barium zincate (space group P3121), -1.2% uniaxial strain along [0001]
functional: PBEsol
lowest optical phonon at the zone centre (negative if imaginary): 71.02 cm⁻¹
mean electronic relative permittivity: 4.266
long-wavelength refractive index (mean over directions): 2.065
birefringence (extraordinary less ordinary index): 0.007

AlFeO4 (space group P21/c)
functional: CHGNet 0.3.0 (machine-learned potential)
remark: not the ground state
lowest optical phonon at the zone centre (negative if imaginary): 116.1 cm⁻¹